First-principles data

low-density amorphous InGaZnO4 (4.75 g/cm³), O atom (bonded to 1 In and 2 Zn; 2.90 Å from the defect) at an O vacancy holding one H (charge -1; as H on metal; the missing O was bonded to 1 Ga and 3 Zn; nearest metals Ga at 1.7 Å, Zn at 1.8 Å, Zn at 2.1 Å, Ga at 3.7 Å and In at 3.7 Å) by r2SCAN (remark: such values missed their lab check; a learned potential made the glass; it may ionize in a larger cell; metals trap two of the electrons, and in HSE06 such forms are almost never as stable as charge +1) → quadrupole coupling C_Q of ¹⁷O 4.90 MHz, field-gradient asymmetry η 0.69